First-principles data

[transition-state theory on rev-vdW-DF2//r2SCAN+rVV10] amorphous Al2O3 surface bearing 7.2 OH groups per nm², reaction OH* + ethanedithiol → C2H5S2* + H2O (ethanedithiol = 1,2-ethanedithiol), 1.11 nm² periodic slab, gas held at 10 Pa (remark: not checked against measurements; one patch of a glass that a learned potential made; the slab has a lower form): Arrhenius activation energy of desorption of the gaseous product (250 °C) = 0.43 eV, log10 of the rate constant of desorption of the gaseous product in s⁻¹ (250 °C) = 12.8
[LAK on r2SCAN geometries] H-doped SnO2 (P42/mnm, 3.12% of O sites substituted, 1.7×10²¹ cm⁻³), non-SOC calculation, ordered array of neutral impurities, host at its undoped r2SCAN lattice constants (remark: not checked against measurements; the Fermi level is uncertain): Fermi level above the conduction band edge = 1.029 eV
[optB86b-vdW on r2SCAN geometries] AlRu in #221, Ru-site Zn, rich conditions defined by equilibrium with the elemental solids or by vacancy formation energies falling to zero, other intermetallic or compound phases disregarded (remark: not checked against measurements): solution energy (Ru-rich, Zn from bulk Zn) = 0.42 eV, solution energy (Al-rich, Zn from bulk Zn) = -0.84 eV
[r2SCAN+rVV10] zinc blende AlN co-doped with 4.17% Sr and 4.17% Sn on the cation sites, σ = 0, single SQS configuration, Al44Sr2Sn2N48: effective coordination number of N = 3.8, mean bond length of N = 1.904 Å
[rev-vdW-DF2] reaction cyclo[CH2CH2CH2CH2CHCH]* → cyclo[CH2CH2CH2CHCHCH]* + H* on Si-terminated Mo5Si3(110): C-H distance in the transition state (breaking bond) = 1.57 Å, magnitude of the transition state's imaginary frequency (rigid slab) = 920 cm-1, net Bader charge on the adsorbate in the transition state = -1.45 e, zero-point correction to the forward barrier = -0.15 eV
[HSE06-D3(BJ)//r2SCAN+rVV10] α-cristobalite SiO2(101) with 4.9 single silanols per nm², reaction O-SiH2(NHtBu)* + H2O + H2O → O-SiH2(OH)* + tBuNH2 + H2O (co-reactant's ligand exchange; following O-H* + SiH2(NHtBu)2 → O-SiH2(NHtBu)* + tBuNH2; the grafted Si is bonded to one O of the surface), 1.63 nm² cell (remark: r2SCAN+rVV10 missed its lab check on barriers; a higher saddle may lie on the way; a lower path may exist): activation barrier (from the adsorbed state) = 0.90 eV, transition-state energy (relative to the separated reactants) = -0.30 eV, reverse barrier (from the adsorbed products) = 0.96 eV, overall barrier (largest rise from any state to a later one, desorption included) = 1.17 eV
[r2SCAN+rVV10] Cu_5 on Si(100)-(2×1) fully terminated by Cl at one Cl per dimer atom, most stable structure located, not reacted with the substrate (remark: this method missed its lab check; an atom lies within the surface; rests on an intact structure that is metastable against reacting with the surface): binding energy per atom against isolated adatoms (positive if bound) = 0.66 eV, energy to detach one atom as an isolated adatom = 0.92 eV, energy per atom relative to the bulk metal = 1.26 eV, binding energy per atom against free atoms (positive if bound) = 2.88 eV, energy to split into adsorbed clusters of 3 and 2 atoms = 1.05 eV
[ωB97X-D3(BJ)] gaseous CoHCl, name: chlorohydridocobalt: Co-H distance = 1.568 Å, Co-Cl distance = 2.151 Å, Cl-Co-H angle = 179 degrees